DFT results

r²SCAN run on KNaSO4 in No. 143 finished: electronic permittivity = 2.25, lowest optical vibration = 53 cm⁻¹, highest vibration at Γ, with the longitudinal shift = 1248 cm⁻¹, polar coupling factor 1/ε∞ − 1/ε0 = 0.295
r²SCAN run on BeP2O6 in C2 finished: electronic permittivity = 2.16
r²SCAN run on RbN3 in No. 12 finished: electronic permittivity = 2.56
r²SCAN run on CsCuHfS3 in No. 63 finished: electronic permittivity = 6.36, lowest optical vibration at Γ = 46 cm⁻¹, highest vibration at Γ, with the longitudinal shift = 346 cm⁻¹
r²SCAN run on K2AgVSe4 in No. 70 finished: electronic permittivity = 5.49
r²SCAN run on NaSi2P3 in No. 36 finished: electronic permittivity = 8.99
r²SCAN run on MgCdGeSe4 in No. 62 finished: electronic permittivity = 6.88, lowest optical vibration at Γ = 31 cm⁻¹, highest vibration at Γ, with the longitudinal shift = 311 cm⁻¹
r²SCAN run on Cs3AgO in No. 194 finished: electronic permittivity = 4.76, lowest optical vibration = 23 cm⁻¹, highest vibration at Γ, with the longitudinal shift = 312 cm⁻¹, frequency of Ag in step with its own copies = 35 cm⁻¹
r²SCAN run on PbI2 in Pmma finished: electronic permittivity = 5.72; vs measured: PbI2 (P-3m1): electronic permittivity = 6.1 (in the basal plane, infrared reflectivity)
r²SCAN run on LiZnBO3 in No. 2 finished: electronic permittivity = 2.98
r²SCAN run on La2ZnO4 in No. 64 finished: electronic permittivity = 4.71, lowest optical vibration at Γ = 38 cm⁻¹, highest vibration at Γ, with the longitudinal shift = 672 cm⁻¹, lowest polar vibration = 49 cm⁻¹
r²SCAN run on Pb3TeSe2 in No. 164 finished: electronic permittivity = 19.46
r²SCAN run on CsAuSe3 in C2/c finished: electronic permittivity = 6.65
r²SCAN run on HgPdPt3S5 in C2 finished: electronic permittivity = 12.44
r²SCAN run on LiSbO2 in No. 15 finished: electronic permittivity = 3.94
r²SCAN run on Rb2CO3 in No. 194 finished: electronic permittivity = 2.32, lowest optical vibration at Γ = 3 cm⁻¹, highest vibration at Γ, with the longitudinal shift = 1498 cm⁻¹
r²SCAN run on NaGeNbO5 in No. 14 finished: electronic permittivity = 3.82
r²SCAN run on trirutile LiTaWO6 finished: electronic permittivity = 4.61, lowest optical vibration at Γ = 70 cm⁻¹, highest vibration at Γ, with the longitudinal shift = 986 cm⁻¹, mean frequency of the polar vibrations = 137 cm⁻¹
r²SCAN run on Na2SiO3 in No. 36 finished: electronic permittivity = 2.33, lowest optical vibration at Γ = 141 cm⁻¹, highest vibration at Γ, with the longitudinal shift = 1107 cm⁻¹, mean frequency of the polar vibrations = 268 cm⁻¹
r²SCAN run on cubic KTaO3 finished: electronic permittivity = 4.90; vs measured: electronic permittivity = 4.592
r²SCAN run on cubic NaClO3 finished: electronic permittivity = 2.32, lowest optical vibration = 70 cm⁻¹, highest vibration at Γ, with the longitudinal shift = 1037 cm⁻¹, frequency of Na in step with its own copies = 175 cm⁻¹; vs measured: electronic permittivity = 2.26 (square of refractive index, labelled sodium D line)
HSE06 run on Tl2CaZnF6 in No. 225 finished: electronic permittivity = 2.84, lowest optical vibration at Γ = 39 cm⁻¹, highest vibration at Γ, with the longitudinal shift = 471 cm⁻¹
r²SCAN run on MgMoO4 in No. 63 finished: electronic permittivity = 3.23, lowest optical vibration at Γ = 113 cm⁻¹, highest vibration at Γ, with the longitudinal shift = 1010 cm⁻¹
r²SCAN run on Rb2BeSe2 in No. 72 finished: electronic permittivity = 3.81
r²SCAN run on K2Pb2O3 in No. 199 finished: electronic permittivity = 4.84
r²SCAN run on KCu3Se2 in No. 164 finished: electronic permittivity = 5.95
r²SCAN run on Y3ScO6 in No. 206 finished: electronic permittivity = 3.88, lowest optical vibration at Γ = 125 cm⁻¹, highest vibration at Γ, with the longitudinal shift = 635 cm⁻¹, mean frequency of the polar vibrations = 298 cm⁻¹
r²SCAN run on CsNa2PS4 in No. 31 finished: electronic permittivity = 3.66
HSE06 run on CsIn(CO3)2 in No. 148 finished: electronic permittivity = 2.53, lowest optical vibration at Γ = 57 cm⁻¹, highest vibration at Γ, with the longitudinal shift = 1589 cm⁻¹
HSE06 run on Pb2(BO3)F in Cm finished: electronic permittivity = 3.31, lowest optical vibration at Γ = 56 cm⁻¹, highest vibration at Γ, with the longitudinal shift = 1384 cm⁻¹, mean frequency of the polar vibrations = 89 cm⁻¹
r²SCAN run on Hf(CN2)2 in No. 12 finished: electronic permittivity = 4.64
r²SCAN run on SrTiGeO5 in No. 14 finished: electronic permittivity = 4.21, lowest optical vibration at Γ = 52 cm⁻¹, highest vibration at Γ, with the longitudinal shift = 880 cm⁻¹, lowest polar vibration = 90 cm⁻¹, static birefringence = 2.37